DFT results

monoclinic Ag4Zn2Ga5 (space group C2/m), (001) face, 12.6 Å slab; r2SCAN; electronic density of states near the Fermi level (within about 0.2 eV) 0.287 states/eV per atom
tetragonal manganese dicyanamide (MnC4N6) (space group P42/mnm), B atom occupying a C lattice site (BC), 12.5% B-doped; r2SCAN (remark: not the ground state); net μ_spin per cell 9 μB; maximum atom-resolved spin moment 4.330 μB